tetragonal KInO2 (space group I-42d), compare: structure by RPBE against the same structure -> energy in RPBE above the lower structure in its try's report -2 meV per atom